Calculated properties

| crystal | system | functional | remark | overall barrier (largest rise from any state to a later one, desorption included) [eV] |
|---|---|---|---|---|
| 4H-SiC(0001) with 1 ML OH (one per top Si atom) | reaction O-H* + SiH3(NiPr2) → O-SiH3* + HNiPr2 (first ligand exchange), 0.98 nm² surface cell | ωB97M-V//r2SCAN+rVV10 | r2SCAN+rVV10 missed its lab check on barriers; a higher saddle may lie on the way; a lower path may exist; includes a rearrangement after desorption; on the hexagonally stacked one of this polytype's two terraces | 0.69 |
| non-crystalline HfO₂ with 6.7 surface OH per nm² | reaction O-H* + MoO2Cl2 → O-MoO2Cl* + HCl (first ligand exchange), 1.19 nm² surface cell | ωB97M-V//r2SCAN+rVV10 | r2SCAN+rVV10 missed its lab check on barriers; one patch of a glass that a learned potential made; other bonds change too; the path ends above the lowest product, and the step's own rise may be far lower; the saddle may be that of another motion | 1.32 |